Computed values

1. TlTbS2 [R-3m], negative charge carriers (e⁻): r²SCAN+SOC thermopower at 900 K for a doping level of 1e+18 cm⁻³ -784 uV/K, thermopower at 900 K for a doping level of 1e+19 cm⁻³ -586 uV/K, thermopower at 900 K for a doping level of 1e+20 cm⁻³ -389 uV/K, thermopower at 900 K for a doping level of 1e+21 cm⁻³ -202 uV/K
2. Rb2U3O8(TeO3)2 [P-1], negative charge carriers (e⁻): HSE06+SOC (remark: The electrons are so heavy that they may hop rather than move in bands, which the calculation assumes) thermopower at 900 K for a doping level of 1e+18 cm⁻³ -804 uV/K, thermopower at 900 K for a doping level of 1e+19 cm⁻³ -606 uV/K, thermopower at 900 K for a doping level of 1e+20 cm⁻³ -407 uV/K, thermopower at 900 K for a doping level of 1e+21 cm⁻³ -207 uV/K
3. Al4CON2 [I-42m], hole transport: HSE06+SOC thermopower at 900 K for a doping level of 1e+18 cm⁻³ 737 uV/K, thermopower at 900 K for a doping level of 1e+19 cm⁻³ 539 uV/K, thermopower at 900 K for a doping level of 1e+20 cm⁻³ 342 uV/K, thermopower at 900 K for a doping level of 1e+21 cm⁻³ 159 uV/K
4. AgBiMo2O8 [I-4m2], holes: r²SCAN+SOC thermopower at 900 K for a doping level of 1e+18 cm⁻³ 771 uV/K, thermopower at 900 K for a doping level of 1e+19 cm⁻³ 573 uV/K, thermopower at 900 K for a doping level of 1e+20 cm⁻³ 374 uV/K, thermopower at 900 K for a doping level of 1e+21 cm⁻³ 172 uV/K